Computed values

| crystal | system | method | formed B-Si bond length in the final state (FS) [angstrom] | formed Cl-Si bond length in the final state (FS) [angstrom] |
|---|---|---|---|---|
| otherwise H-terminated Si(001)-(2×1) with rebonded SB steps | reaction BCl3(g) → BCl2* + Cl* (dissociative adsorption) at two neighbouring rebonded atoms at a step's foot (bare Si and bare Si), periodic surface cell, 4.73 nm² | r2SCAN+rVV10 | 2.00 | 2.09 |